Simulation summary

| compound | symmetry | functional | volume [Å³ per atom] |
|---|---|---|---|
| tetragonal ScPd9Ga2 | P4/mmm | r²SCAN | 15.0 |
| CsK2Ag2Cl7 | I4/mmm | r2SCAN+rVV10 | 27.2 |
| monoclinic Rb2K3US6 | C2/m | r2SCAN+rVV10 | 30.3 |
| monoclinic ordered Ba0.25Sr0.75Ag | Pm | r²SCAN | 32.7 |